{"compound": "a vacancy of S beside a vacancy of S in the same plane in free-standing monolayer 2H-WS2", "method": "rev-vdW-DF2", "remark": "not checked against measurements", "E_f (q = 0) vs. α-S [eV]": 5.89, "E_form of the neutral defect, W-rich [eV]": 3.40, "E_form of the neutral defect, S-rich [eV]": 5.89}
{"compound": "H_Se in free-standing monolayer 1T-PtSe2", "method": "r2SCAN+rVV10", "remark": "depends on the cell's size; a lower bound, as the guest's own compounds aren't counted; not checked against measurements", "energy of formation when neutral, platinum-rich, taking hydrogen from H2 gas [eV]": 1.41, "energy of formation when neutral, selenium-rich, taking hydrogen from H2 gas [eV]": 1.94}
{"compound": "Hf on Se's site in free-standing monolayer 1T-HfSe2", "method": "rev-vdW-DF2", "remark": "depends on the cell's size; the same atoms are lower as another defect; not checked against measurements", "formation energy when neutral (from hcp Hf and solid Se) [eV]": 4.56, "E_form of the neutral defect, Hf-rich [eV]": 2.65, "E_form of the neutral defect, Se-rich [eV]": 8.39}
{"compound": "As_P point defect in unsupported 1L black phosphorus", "method": "r2SCAN+rVV10", "remark": "not checked against measurements", "formation energy when neutral (from solid As and black P) [eV]": 0.13, "formation energy when neutral (with P from the monolayer itself and the rest from the elements) [eV]": 0.22}
{"compound": "Mo substituting for Se in free-standing monolayer 2H-WSe2", "method": "rev-vdW-DF2", "remark": "a lower bound, as the guest's own compounds aren't counted; not checked against measurements", "energy of formation when neutral, tungsten-rich, taking molybdenum from its bcc crystal [eV]": 4.46, "energy of formation when neutral, selenium-rich, taking molybdenum from its bcc crystal [eV]": 5.20}
{"compound": "Ti atom occupying the B lattice site of a freestanding h-BN single layer", "method": "HSE06", "remark": "depends on the cell's size; not checked against measurements", "formation energy when neutral (from hcp Ti and α-B) [eV]": 3.35}
{"compound": "Bi_Sn in free-standing monolayer 1T-SnSe2", "method": "r2SCAN+rVV10", "remark": "not checked against measurements", "charge-neutral formation energy, solid Bi and α-Sn references [eV]": 1.10}
{"compound": "SH on Se's site in free-standing monolayer 2H-MoSe2", "method": "HSE06", "remark": "not checked against measurements", "formation energy when neutral (from α-S, H2 gas and solid Se) [eV]": 1.04}
{"compound": "N_S point defect in 1L Janus WSSe (2H), free-standing", "method": "rev-vdW-DF2", "remark": "not checked against measurements", "zero-charge formation energy from gaseous N2 and α-S [eV]": 1.67}
{"compound": "O on Te's site beside a vacancy of Te across the layer in free-standing monolayer 2H-MoTe2", "method": "r2SCAN+rVV10", "remark": "not checked against measurements", "formation energy for charge state q = 0, with μ_Te from solid Te and the other species referenced to O2 gas [eV]": 0.20}
{"compound": "an adatom of H on free-standing monolayer SnO", "method": "HSE06", "remark": "not checked against measurements", "E^f[D^0] with H2(g) as the reservoir [eV]": 1.22}
{"compound": "Ga substituting for S in free-standing monolayer 2H-MoS2", "method": "HSE06", "remark": "not checked against measurements", "charge-neutral formation energy, solid Ga and α-S references [eV]": 3.23}
{"compound": "Si_S in free-standing monolayer 1T-HfS2", "method": "rev-vdW-DF2", "remark": "not checked against measurements", "formation energy when neutral (from diamond-structure Si and α-S) [eV]": 4.91}
{"compound": "an adatom of Sb on free-standing monolayer InSe", "method": "r2SCAN+rVV10", "remark": "not checked against measurements", "E_f(q = 0), referenced to bulk Sb [eV]": 2.55}
{"compound": "isolated F adatom on free-standing single-layer antimonene (β phase)", "method": "HSE06", "remark": "not checked against measurements", "E^f[D^0] with F2(g) as the reservoir [eV]": -2.00}
{"compound": "Cu_Sn in free-standing monolayer 1T-SnS2", "method": "rev-vdW-DF2", "remark": "a lower bound, as the guest's own compounds aren't counted; not checked against measurements", "formation energy at q = 0 under tin-rich conditions with face-centered cubic copper as the Cu source [eV]": 2.39, "formation energy at q = 0 under sulfur-rich conditions with face-centered cubic copper as the Cu source [eV]": 1.28}
{"compound": "Cl_S point defect in 1L Janus MoSSe (2H), free-standing", "method": "rev-vdW-DF2", "remark": "not checked against measurements", "zero-charge formation energy from gaseous Cl2 and α-S [eV]": 1.05}
{"compound": "H_ads on free-standing monolayer puckered SnS", "method": "rev-vdW-DF2", "remark": "not checked against measurements", "E^f[D^0] with H2(g) as the reservoir [eV]": 1.28}
{"compound": "oxygen adatom on a single layer of GaSe in vacuum, with no substrate", "method": "rev-vdW-DF2", "remark": "the same atoms are lower as another defect; not checked against measurements", "E^f[D^0] with O2(g) as the reservoir [eV]": -0.30}
{"compound": "Te_S in free-standing monolayer GaS", "method": "HSE06", "remark": "not checked against measurements", "charge-neutral formation energy, solid Te and α-S references [eV]": 0.84}